Computed values

Compound	Space group	Functional	Remark	Result
La2NiO5	C2/c, monoclinic	r2SCAN	-	net magnetization 0.00 Bohr magnetons per atom
Sr3YScAs4	Cm, monoclinic	r2SCAN	-	cell volume per atom 28.8 Å^3/atom
Li2Ni5MnO8	P4_2/mmc, tetragonal	r2SCAN+U	-	cell volume per atom 8.9 Å^3/atom
Pt2IrO6	P42/mnm	r2SCAN	-	cell volume per atom 10.8 Å^3/atom
KCrTe2	R-3m, rhombohedral	r2SCAN+rVV10	-	theoretical density 4.95 g/cm3; E_hull (compound itself excluded from the hull) -44 meV atom⁻¹; energy of cohesion 3.23 eV/atom
La2WO5	Cm, monoclinic	r2SCAN	-	theoretical density 7.12 g/cm3; E_hull (compound itself excluded from the hull) 133 meV atom⁻¹; energy of cohesion 6.85 eV/atom
CuMgMnPtSe4	P3m1, trigonal	r2SCAN+rVV10	-	maximum on-site magnetic moment 4.38 Bohr magnetons; abs((N_↑ − N_↓)/(N_↑ + N_↓)) at E_F 5 %; magnetic energy difference ΔE = E_other − E_FM (lowest-energy other order) -169 meV per magnetic atom
GdGaO2	P21	r2SCAN	the magnetic order is undecided	maximum on-site magnetic moment 6.87 Bohr magnetons; magnetisation μ_0M 0.27 T; abs((N_↑ − N_↓)/(N_↑ + N_↓)) at E_F 1 %; magnetic energy difference ΔE = E_other − E_FM (lowest-energy other order) -3 meV per magnetic atom
Fe6UO12(11-20) surface	R-3, rhombohedral	r2SCAN	-	surface energy per unit area 0.82 J/m^2
Y2Cr2S5	Pna2_1, orthorhombic	r2SCAN+rVV10	-	maximum on-site magnetic moment 3.34 Bohr magnetons; magnetisation μ_0M 0.00 T; magnetic energy difference ΔE = E_other − E_FM (lowest-energy other order) -34 meV per magnetic atom
CaMo3P	P-3m1, trigonal	r2SCAN	-	E_f -0.49 eV/atom
CdAl2SnAs4	I-4, tetragonal	r2SCAN+rVV10	-	E_f -0.38 eV/atom
C15 LaRu2	-	r2SCAN	the magnetic order is undecided	net magnetization 0.11 Bohr magnetons per atom
In9B	P-1, triclinic	r2SCAN	-	cell volume per atom 24.9 Å^3/atom
TiBN2	Amm2, orthorhombic	r2SCAN	-	E_f -1.58 eV/atom
Ti2Si5	Cmcm, orthorhombic	r2SCAN	-	net magnetization 0.00 Bohr magnetons per atom